First-principles data

Crystal; Symmetry; Case; Functional; Remark; E_surf [J/m2]
Ca₃SbN(101̄2); P6₃/mmc; -; r2SCAN+rVV10; -; 1.06
Mg₆Al₇(0001); R3̄m; -; DFT-r2SCAN; -; 0.76
antiperovskite Sc₃TlC(110); -; -; DFT-r2SCAN; -; 1.82
diindium triselenide(110); Cc; -; r2SCAN+rVV10; may be polar; 0.55
NaSr₂AlP₃(001); C2/m; -; r2SCAN+rVV10; -; 0.87
La4Te3; Cmmm; (010) surface; DFT-r2SCAN; -; 0.48
Sc2V3O8; C2/m; (100) surface; DFT-r2SCAN; -; 1.02
HfTa₃N₆(301̄); P2₁/m; -; DFT-r2SCAN; -; 1.09